* Ba1 Bi1 Li1 O6 Te1 (space group F-43m): SevenNet-l3i5 (machine-learned potential) (remark: without LO-TO splitting) highest optical phonon frequency at Γ 693 cm^-1